First-principles data

[r2SCAN+rVV10] wurtzite Al0.83Sc0.17N alloyed with La at 2.08% of the cation sites, relaxed lattice parameters and positions (zero stress), one Al39Sc8LaN48 SQS, no configurational averaging: mean Bader charge of Al = 2.50 e, mean Bader charge of La = 1.77 e, mean Bader charge of Sc = 1.88 e, mean Bader charge of N = -2.38 e
[r2SCAN+rVV10] wurtzite AlN with In on 8.33% of the cation sites, (0001) film at -3% biaxial strain, one quasi-random Al44In4N48 cell: mean Bader charge of Al = 2.50 e, mean Bader charge of In = 1.55 e, mean Bader charge of N = -2.42 e